{"formula": "monoclinic Ba8CuGa2", "sg": "C2/m, no. 12", "xc": "r²SCAN", "first-neighbor distance r(Ba–Ga) [Å]": 3.39, "first-neighbor distance r(Ba–Cu) [Å]": 3.46}
{"formula": "orthorhombic PtHI", "sg": "Ama2, no. 40", "xc": "r2SCAN+rVV10", "energy above the convex hull [meV/atom]": 13, "cohesive energy (E_coh) [eV atom⁻¹]": 3.39, "ρ_calc [g/cc]": 8.38, "formation energy with SOC [eV atom⁻¹]": -0.049}
{"formula": "orthorhombic CsGaSnTe3", "sg": "Cmcm, no. 63", "xc": "r2SCAN+rVV10", "modulus of the gallium nuclear quadrupole coupling e²Qq/h [MHz]": 21.8, "highest zero-field quadrupole resonance frequency of the Ga nuclei [MHz]": 11.2, "V_zz(Sn) [×10²¹ V/m²]": -1.50, "η of the EFG at Sn": 0.68}
{"formula": "orthorhombic BaIrGe2", "sg": "Cmcm, no. 63", "xc": "r²SCAN", "mean Ba Bader volume [Å³]": 26.7, "mean Ir Bader volume [Å³]": 23.4, "mean Ge Bader volume [Å³]": 20.8}
{"formula": "cubic YNi4Au", "sg": "F-43m, no. 216", "xc": "r²SCAN", "ε_1 at 633 nm": -11, "ε″(633 nm)": 25}
{"formula": "tetragonal Ti2MnPdPt2Al2", "sg": "P-4m2, no. 115", "xc": "r²SCAN", "density of electronic states at ε_F [per eV per atom]": 0.51}
{"formula": "cubic Sr2MgTaO6", "sg": "Fm-3m, no. 225", "xc": "r²SCAN", "density of states at the Fermi level with spin-orbit coupling [per eV per atom]": 0.34}
{"formula": "LiI2Br", "sg": "P1", "xc": "r2SCAN+rVV10 shifted to the HSE06 gap", "static refractive index n(0)": 2.45, "electronic contribution to the dielectric constant": 6.02, "n(589 nm)": 2.92, "birefringence Δn at long wavelengths": 1.267, "birefringence at a wavelength of 589 nm": 1.978, "threshold energy for direct absorption of 1 per micrometer [eV]": 2.42}
{"formula": "hydrohalite (NaCl·2H2O)", "xc": "r2SCAN+rVV10", "electron effective mass along b [mₑ]": 0.47, "m_e* (13° from c*) [mₑ]": 0.48, "effective electron mass at 13° to the a direction [mₑ]": 0.50}
{"formula": "orthorhombic Ru5Rh3", "sg": "Pmm2, no. 25", "xc": "r²SCAN", "density of electronic states at ε_F [per eV per atom]": 0.93}
{"formula": "trigonal Sc2ZrN3", "sg": "P-3m1, no. 164", "xc": "r²SCAN", "reflectance (λ = 450 nm) [%]": 20, "reflectance (λ = 550 nm) [%]": 4, "reflectance (λ = 633 nm) [%]": 43, "reflectance (λ = 650 nm) [%]": 56}
{"formula": "triclinic CrZrO4", "sg": "P1, no. 1", "xc": "r2SCAN+U", "bulk elastic modulus [GPa]": 206}
{"formula": "orthorhombic Ca2Cu2As3", "sg": "Cmcm, no. 63", "xc": "r²SCAN", "mean Bader charge on calcium atoms [e]": 1.41, "mean Bader charge on copper atoms [e]": 0.06, "mean Bader charge on arsenic atoms [e]": -0.98}
{"formula": "monoclinic Ba2SrB2S6", "sg": "C2/m, no. 12", "xc": "r2SCAN+rVV10", "energy above the convex hull [meV/atom]": 43, "cohesive energy (E_coh) [eV atom⁻¹]": 5.03, "ρ_calc [g/cc]": 3.50}
{"formula": "Cu2CdIn2Se5", "sg": "Cm", "xc": "HSE06 + spin-orbit coupling", "electron effective mass along the lightest direction [mₑ]": 0.085, "electron effective mass along the heaviest direction [mₑ]": 0.095, "m*_DOS (electrons) [mₑ]": 0.083, "effective density of states for electrons at T = 300 K [cm⁻³]": 6e+17, "hole effective mass m_p* [mₑ]": 0.56, "minimum hole effective mass over all directions [mₑ]": 0.24}
{"formula": "monoclinic K2Sr3Si3O10", "sg": "C2/c, no. 15", "xc": "r²SCAN", "potassium 3p occupation number per atom": 6.0, "DOS-weighted average of E − E_VBM over occupied K 3p states [eV]": -11.78, "silicon 3p occupation number per atom": 0.9, "DOS-weighted average of E − E_VBM over occupied Si 3p states [eV]": -3.63, "oxygen 2p occupation number per atom": 5.2, "DOS-weighted average of E − E_VBM over occupied O 2p states [eV]": -1.95}